Computed values

Ag₂GeMg₂Si₃Sr₂ (C2) by PBEsol -> elastic Debye temperature θD 372.3 K
Ba₂H₃I (P3̄m1) by LAK -> volume 24.6 Å³ per atom
SbScSeTe₂ (C2/m) by PET-MAD-S 1.6+D3(BJ) (machine-learned potential) -> GH 18.28 GPa, aggregate Young's modulus Y (VRH) 44.77 GPa, isotropic Poisson ratio (VRH) 0.225
MnZn3Te4 (P-42m), +0.8% biaxial strain in the (110) plane by r2SCAN -> magnetization M 0.00 μB/atom